Calculated properties

anisotropic Eliashberg theory in r2SCAN predicts that tetragonal LaSi$_{2}$ (lanthanum disilicide) in No. 131 has a superconducting temperature by anisotropic Eliashberg theory in r2SCAN, with any correction for spin-orbit coupling of 3.9 K.

anisotropic Eliashberg theory in r2SCAN gives ζ-N$_{3}$Ti$_{4}$ a superconducting temperature by anisotropic Eliashberg theory in r2SCAN, with any correction for spin-orbit coupling of 3.1 K.

anisotropic Eliashberg theory in r2SCAN predicts that rhombohedral ordered Zr$_{0.5}$Ti$_{0.5}$N in No. 166 (spin-orbit: if heavy) has a superconducting temperature by anisotropic Eliashberg theory in r2SCAN, with any correction for spin-orbit coupling of 13.0 K.

anisotropic Eliashberg theory in r2SCAN predicts that BaTiNb2N4 in P4/nmm (spin-orbit: if heavy) has a superconducting temperature by anisotropic Eliashberg theory in r2SCAN, with any correction for spin-orbit coupling of 4.6 K.

anisotropic Eliashberg theory in r2SCAN predicts that tetragonal Ga$_{8}$Rh in No. 140 (spin-orbit: if heavy) has a superconducting temperature by anisotropic Eliashberg theory in r2SCAN, with any correction for spin-orbit coupling of 5.0 K.

anisotropic Eliashberg theory in r2SCAN gives trigonal Al$_{4}$CaN$_{10}$Ti$_{5}$ in No. 156 (spin-orbit: if heavy) a superconducting temperature by anisotropic Eliashberg theory in r2SCAN, with any correction for spin-orbit coupling of 18.7 K.

anisotropic Eliashberg theory in r2SCAN gives orthorhombic BC$_{11}$Li$_{2}$ in No. 25 (spin-orbit: if heavy) a superconducting temperature by anisotropic Eliashberg theory in r2SCAN, with any correction for spin-orbit coupling of 0.0 K.

anisotropic Eliashberg theory in r2SCAN predicts that trigonal C$_{2}$NbY$_{2}$ in No. 164 (spin-orbit: if heavy) has a superconducting temperature by anisotropic Eliashberg theory in r2SCAN, with any correction for spin-orbit coupling of 1.6 K.

anisotropic Eliashberg theory in r2SCAN predicts that tetragonal H$_{12}$Li$_{3}$MgPd$_{2}$ in No. 115 (spin-orbit: if heavy) has a superconducting temperature by anisotropic Eliashberg theory in r2SCAN, with any correction for spin-orbit coupling of 25.3 K.

anisotropic Eliashberg theory in r2SCAN gives tetragonal CNNbZr in No. 123 (spin-orbit: if heavy) a superconducting temperature by anisotropic Eliashberg theory in r2SCAN, with any correction for spin-orbit coupling of 16.3 K.

anisotropic Eliashberg theory in r2SCAN predicts that tetragonal Nb$_{2}$Zr in No. 129 has a superconducting temperature by anisotropic Eliashberg theory in r2SCAN, with any correction for spin-orbit coupling of 17.8 K.

anisotropic Eliashberg theory in r2SCAN gives ZrTi3N3 in R3m a superconducting temperature by anisotropic Eliashberg theory in r2SCAN, with any correction for spin-orbit coupling of 3.7 K.